DFT results

Task: estimate the HSE06 ΔSCF on r2SCAN geometries result for the nearest metal to an H on metal at an O vacancy holding two H (charge +2) in amorphous In-Ga oxide (In:Ga = 1:1) (remark: not checked against measurements; a learned potential made the glass; some sites aren't minima in HSE06).
Answer: intersite spread in the chemical shift of the Ga 2p photoelectron binding energy (1σ, restricted to the 7 sites where that atom is Ga) 0.31 eV

Task: estimate the HSE06 ΔSCF on r2SCAN geometries result for the nearest metal to an H on metal at an O vacancy holding one H (charge +1) in amorphous multicomponent oxide with In, Ga and Zn cations in a mole ratio of 1:4:1 (remark: not checked against measurements; a learned potential made the glass).
Answer: intersite spread in the chemical shift of the Ga 2p photoelectron binding energy (1σ, restricted to the 21 sites where that atom is Ga) 0.34 eV

Q: What does HSE06 ΔSCF on r2SCAN geometries give for the metal atom (of those within 4 Å) whose 1s level changes most at interstitial H (charge +1) in amorphous InGaZnO4 (remark: not checked against measurements; a learned potential made the glass; some sites include a lasting rearrangement of the glass)?
A: The intersite spread in the chemical shift of the Ga 2p photoelectron binding energy (1σ, restricted to the 26 sites where that atom is Ga) is 0.25 eV and the intersite spread in the chemical shift of the In 3d photoelectron binding energy (1σ, restricted to the 13 sites where that atom is In) is 0.34 eV.

Task: estimate the LAK ΔSCF on r2SCAN geometries result for the metal atom (of those within 4 Å) whose 1s level changes most at an O vacancy (charge +2) in amorphous ternary oxide containing gallium and zinc in a mole ratio of 1 to 5 (remark: not checked against measurements; a learned potential made the glass; some sites include a lasting rearrangement of the glass).
Answer: intersite spread in the chemical shift of the Ga 2p photoelectron binding energy (1σ, restricted to the 4 sites where that atom is Ga) 0.29 eV and intersite spread in the chemical shift of the Zn 2p photoelectron binding energy (1σ, restricted to the 25 sites where that atom is Zn) 0.40 eV

Q: What does HSE06 ΔSCF on r2SCAN geometries give for the nearest metal to an H on metal at an O vacancy holding one H (charge -1; with two electrons trapped on metals) in amorphous ternary oxide containing gallium and zinc in a mole ratio of 1 to 2 (remark: not checked against measurements; a learned potential made the glass; some sites may ionize in a larger cell; some sites include a lasting rearrangement of the glass; most sites are probably less stable than at charge +1)?
A: The intersite spread in the chemical shift of the Ga 2p photoelectron binding energy (1σ, restricted to the 10 sites where that atom is Ga) is 0.42 eV and the intersite spread in the chemical shift of the Zn 2p photoelectron binding energy (1σ, restricted to the 13 sites where that atom is Zn) is 0.18 eV.